Y₃AgAu₂Zn₂In (space group Amm2) / DFT-r2SCAN / field gradient Vzz (Au): 27.7 ×10²¹ V/m² / field gradient's asymmetry (Au): 0.22 / quadrupole coupling size (Au): 367 MHz / highest NQR line (Au): 185 MHz